DFT results

Zr solute atom at the [001] symmetric tilt Σ5 (310) grain boundary in face-centred cubic Cu, substituting for Cu 1.1 Å from the boundary plane, one solute atom per 0.81 nm² by r2SCAN (remark: this method missed its lab check) -> segregation energy relative to a substitutional site in bulk Cu (negative = favorable segregation) -0.26 eV